Computed values

[PET-OMATPES (a learned potential that was trained on r²SCAN), at its own relaxed structure and not DFT's] ScMn2 Laves phase: V/N = 16.8 A^3/atom